{"formula": "TiS2", "sg": "P-3m1", "xc": "LDA", "mean density of states in a window of roughly ±0.2 eV centred on E_F [states/eV per atom]": 0.222, "average electron speed at the Fermi level [10⁵ m/s]": 3.934}
{"formula": "ZrTa", "sg": "Cmmm", "xc": "RPBE", "mean density of states in a window of roughly ±0.2 eV centred on E_F [states/eV per atom]": 1.747, "average electron speed at the Fermi level [10⁵ m/s]": 3.981, "polycrystalline shear modulus in the Voigt-Reuss-Hill approximation [GPa]": 32.43, "Hill Young's modulus E_H [GPa]": 89.96, "VRH Poisson's ratio": 0.387, "polycrystalline longitudinal elastic wave velocity v_l [km/s]": 4.006}
{"formula": "MoW2TaP4", "sg": "Pmm2", "case": "uniaxial strain ε = +2% along [100]", "xc": "PBE", "mean density of states in a window of roughly ±0.2 eV centred on E_F [states/eV per atom]": 0.405, "strain energy E_s [meV atom⁻¹]": 4.747, "applied uniaxial stress (σ > 0 for tension) [GPa]": 5.209}
{"formula": "TaZrC2", "sg": "P4/mmm", "case": "biaxially strained by +1.6% in the (001) plane", "xc": "r2SCAN", "mean density of states in a window of roughly ±0.2 eV centred on E_F [states/eV per atom]": 0.271, "average electron speed at the Fermi level [10⁵ m/s]": 7.965}
{"formula": "NaBiH6", "sg": "R-3", "case": "-0.75% biaxial strain in the (0001) plane", "xc": "PBE", "remark": "doubtful", "mean density of states in a window of roughly ±0.2 eV centred on E_F [states/eV per atom]": 0.065}
{"formula": "NiCoRuSi6", "sg": "P3m1", "case": "biaxially strained by -1.5% in the (0001) plane", "xc": "optB88-vdW", "mean density of states in a window of roughly ±0.2 eV centred on E_F [states/eV per atom]": 0.376}
{"formula": "TaW3", "sg": "Pm-3n", "case": "+2% biaxial strain in the (110) plane, other dimensions held", "xc": "PBEsol", "mean density of states in a window of roughly ±0.2 eV centred on E_F [states/eV per atom]": 0.703, "strain energy E_s [meV atom⁻¹]": 24.46, "mean in-plane stress σ_∥ (positive = tensile) [GPa]": 11.54}
{"formula": "RuCoAl2", "sg": "Fm-3m", "xc": "PBEsol", "remark": "doubtful", "mean density of states in a window of roughly ±0.2 eV centred on E_F [states/eV per atom]": 0.537}
{"formula": "δ-WN", "sg": "P-6m2", "xc": "PBE", "mean density of states in a window of roughly ±0.2 eV centred on E_F [states/eV per atom]": 0.527, "average electron speed at the Fermi level [10⁵ m/s]": 6.931, "polycrystalline shear modulus in the Voigt-Reuss-Hill approximation [GPa]": 163.7, "Hill Young's modulus E_H [GPa]": 429.3, "elastic constant C11 [GPa]": 645.7, "elastic constant C12 [GPa]": 193.0, "expt.": "WN (phase not stated): Young's modulus = 390 GPa (single crystal)"}
{"formula": "FeNiO2", "sg": "P4/mmm", "case": "-2.25% biaxial strain in the (001) plane", "xc": "r2SCAN+rVV10", "mean density of states in a window of roughly ±0.2 eV centred on E_F [states/eV per atom]": 0.651, "average electron speed at the Fermi level [10⁵ m/s]": 1.509, "spin polarization near E_F [%]": -99.99, "maximum atom-resolved spin moment [Bohr magnetons]": 3.796}
{"formula": "CdGe2SiTe5", "sg": "P3m1", "case": "biaxially strained by -0.8% in the (0001) plane", "xc": "rev-vdW-DF2", "mean density of states in a window of roughly ±0.2 eV centred on E_F [states/eV per atom]": 0.581, "mean in-plane stress σ_∥ (positive = tensile) [GPa]": -0.262}
{"formula": "V3S4Se2", "sg": "P-3m1", "case": "uniaxial strain ε = +1.5% along [11-20]", "xc": "PBE+D2", "mean density of states in a window of roughly ±0.2 eV centred on E_F [states/eV per atom]": 0.746, "spin polarization near E_F [%]": 0.63, "maximum atom-resolved spin moment [Bohr magnetons]": 0.265}
{"formula": "gamma AlTi", "xc": "SCAN", "mean density of states in a window of roughly ±0.2 eV centred on E_F [states/eV per atom]": 0.755, "average electron speed at the Fermi level [10⁵ m/s]": 4.196}
{"formula": "InAg2Mg", "sg": "Fm-3m", "case": "lattice fixed to that of LiAg2In", "xc": "PBE", "mean density of states in a window of roughly ±0.2 eV centred on E_F [states/eV per atom]": 0.198, "average electron speed at the Fermi level [10⁵ m/s]": 14.59}
{"formula": "Ni3Sn2Bi2", "sg": "C2/m", "case": "-1% biaxial strain in the (010) plane", "xc": "LDA", "remark": "doubtful: the k-mesh, or the interpolation on it, may be too coarse", "mean density of states in a window of roughly ±0.2 eV centred on E_F [states/eV per atom]": 0.434}
{"formula": "LaNi2GaSi", "sg": "I4mm", "xc": "r2SCAN", "mean density of states in a window of roughly ±0.2 eV centred on E_F [states/eV per atom]": 0.864}
{"formula": "ordered Mo0.625W0.375", "sg": "Im-3m", "xc": "PBE", "mean density of states in a window of roughly ±0.2 eV centred on E_F [states/eV per atom]": 0.565}
{"formula": "ZnCu2Ni", "sg": "P4/mmm", "case": "uniaxial strain ε = -3% along [001]", "xc": "PBE", "mean density of states in a window of roughly ±0.2 eV centred on E_F [states/eV per atom]": 0.292, "average electron speed at the Fermi level [10⁵ m/s]": 6.360, "strain energy E_s [meV atom⁻¹]": 3.621, "applied uniaxial stress (σ > 0 for tension) [GPa]": -3.031}
{"formula": "ordered MnS0.5Se0.5", "sg": "P-6m2", "case": "pressure: 4 GPa", "xc": "r2SCAN", "remark": "doubtful: it relaxed to a cell whose proportions differ from the given one's by over 8%", "mean density of states in a window of roughly ±0.2 eV centred on E_F [states/eV per atom]": 0.164, "average electron speed at the Fermi level [10⁵ m/s]": 2.954, "spin polarization near E_F [%]": 5.48, "maximum atom-resolved spin moment [Bohr magnetons]": 4.418}
{"formula": "MoSi4C5", "sg": "P3m1", "case": "uniaxial strain ε = +2.4% along [11-20]", "xc": "PBEsol", "mean density of states in a window of roughly ±0.2 eV centred on E_F [states/eV per atom]": 0.164, "strain energy E_s [meV atom⁻¹]": 6.708, "applied uniaxial stress (σ > 0 for tension) [GPa]": 8.701}
{"formula": "CdI2-type PtSe2", "xc": "LDA", "mean density of states in a window of roughly ±0.2 eV centred on E_F [states/eV per atom]": 0.245, "average electron speed at the Fermi level [10⁵ m/s]": 4.946}
{"formula": "La2MnAlO6", "sg": "P4/mmm", "case": "at 4 GPa", "xc": "PBE", "mean density of states in a window of roughly ±0.2 eV centred on E_F [states/eV per atom]": 0.176}
{"formula": "Pb3Mg", "sg": "P-6m2", "xc": "PBEsol", "mean density of states in a window of roughly ±0.2 eV centred on E_F [states/eV per atom]": 0.487, "average electron speed at the Fermi level [10⁵ m/s]": 10.73}
{"formula": "ordered Sn0.1Ge0.9", "sg": "Imm2", "case": "uniaxial strain ε = +2.25% along [100]", "xc": "LDA", "mean density of states in a window of roughly ±0.2 eV centred on E_F [states/eV per atom]": 0.032}
{"formula": "TcO2", "sg": "P42/mnm", "xc": "optB86b-vdW", "mean density of states in a window of roughly ±0.2 eV centred on E_F [states/eV per atom]": 0.646, "energy relative to the P21/c phase [meV atom⁻¹]": 49.71}
{"formula": "MoNb2HfN4", "sg": "Cm", "xc": "LAK", "mean density of states in a window of roughly ±0.2 eV centred on E_F [states/eV per atom]": 0.253}
{"formula": "Ga3SbN4", "sg": "P-43m", "case": "lattice fixed to that of Ga3AlN4", "xc": "r2SCAN+D3(BJ)", "mean density of states in a window of roughly ±0.2 eV centred on E_F [states/eV per atom]": 0.336}
{"formula": "GeBiSbSe4", "sg": "R3m", "xc": "revPBE+D3(BJ)", "mean density of states in a window of roughly ±0.2 eV centred on E_F [states/eV per atom]": 0.392}
{"formula": "GaAu5", "sg": "R32", "case": "biaxially strained by +1% in the (11-20) plane", "xc": "PBEsol", "mean density of states in a window of roughly ±0.2 eV centred on E_F [states/eV per atom]": 0.330, "mean in-plane stress σ_∥ (positive = tensile) [GPa]": 0.845}
{"formula": "α-Ti", "sg": "P63/mmc", "case": "biaxially strained by -1.6% in the (10-10) plane", "xc": "PBEsol", "mean density of states in a window of roughly ±0.2 eV centred on E_F [states/eV per atom]": 1.053, "average electron speed at the Fermi level [10⁵ m/s]": 2.642}
{"formula": "Rh2Cu", "sg": "I4/mcm", "xc": "PBEsol", "mean density of states in a window of roughly ±0.2 eV centred on E_F [states/eV per atom]": 1.544, "spin polarization near E_F [%]": 2.76, "maximum atom-resolved spin moment [Bohr magnetons]": 0.683}
{"formula": "SnCu4Mg", "sg": "F-43m", "xc": "PBEsol", "mean density of states in a window of roughly ±0.2 eV centred on E_F [states/eV per atom]": 0.151}